DFT results

r2SCAN run on MgLa2SiO6 (space group #87), +2.4% (001) biaxial strain, out-of-plane dimension fixed finished: ΔE vs. the undeformed cell = 16.11 meV/atom, mean in-plane stress (negative in compression) = 9.088 GPa
r2SCAN run on chalcopyrite magnesium silicon phosphide, -1% strain applied along the [110] axis finished: ΔE vs. the undeformed cell = 0.567 meV/atom, σ (uniaxial, tension positive) = -0.874 GPa
PBEsol run on Y2BiO2 (space group #139), -2.4% isotropic strain within the (100) plane (remark: doubtful) finished: ΔE vs. the undeformed cell = 7.544 meV/atom
GAM run on CsLiI2 (space group #129), -1.5% strain applied along the [001] axis finished: ΔE vs. the undeformed cell = 0.850 meV/atom, σ (uniaxial, tension positive) = -0.323 GPa
PET-OMat-S (machine-learned potential) run on Au2In2BiSb (space group #115), +3% (001) biaxial strain, out-of-plane dimension fixed finished: ΔE vs. the undeformed cell = 18.12 meV/atom, mean in-plane stress (negative in compression) = 3.340 GPa
rigid-ion Morse (force field) run on SrCaSc4O8 (space group #216), +2.25% isotropic strain within the (110) plane finished: ΔE vs. the undeformed cell = 8.642 meV/atom, mean in-plane stress (negative in compression) = 4.444 GPa
r2SCAN run on HfAg5 (space group #123), +1% isotropic strain within the (001) plane (remark: doubtful) finished: ΔE vs. the undeformed cell = 1.161 meV/atom
PBEsol run on Zn6TiO8 (space group #225), +1.5% strain applied along the [111] axis finished: ΔE vs. the undeformed cell = 1.275 meV/atom, σ (uniaxial, tension positive) = 2.645 GPa
rSCAN run on ScAlN2 (space group #59), ε = +3% along [100], all other strain components zero finished: ΔE vs. the undeformed cell = 13.81 meV/atom, σ (uniaxial, tension positive) = 14.65 GPa
r2SCAN run on SnSi3 (space group Cm), +3% biaxial strain in the (001) plane, other dimensions held finished: ΔE vs. the undeformed cell = 23.39 meV/atom, mean in-plane stress (negative in compression) = 4.997 GPa
PET-MAD-S 1.6 (machine-learned potential) run on beta-molybdenum digermanide, +3% [001]/[100] shear strain finished: ΔE vs. the undeformed cell = 6.439 meV/atom, shear stress = 4.635 GPa
LDA run on As2SSe2 (space group R-3m), -1.5% biaxial strain in the (0001) plane finished: ΔE vs. the undeformed cell = 4.188 meV/atom, mean in-plane stress (negative in compression) = -2.176 GPa
MACE-MPA-0 (machine-learned potential) run on Sr2Ru4Si2AsP (space group #38), ε = -3% along [010], all other strain components zero finished: ΔE vs. the undeformed cell = 13.30 meV/atom, σ (uniaxial, tension positive) = -7.758 GPa
PET-MAD-S 1.6 (machine-learned potential) run on A15 V3Sn (space group #223), -1.5% strain applied along the [110] axis finished: ΔE vs. the undeformed cell = 1.403 meV/atom, σ (uniaxial, tension positive) = -1.856 GPa
r2SCAN+SOC run on bismuth(III) selenide (space group #11), -4.5% isotropic strain within the (100) plane finished: ΔE vs. the undeformed cell = 24.27 meV/atom, mean in-plane stress (negative in compression) = -2.562 GPa
PET-MAD-S 1.6 (machine-learned potential) run on BAl2N3 (space group Cc), -1% biaxial strain in the (100) plane finished: ΔE vs. the undeformed cell = 3.277 meV/atom, mean in-plane stress (negative in compression) = -6.154 GPa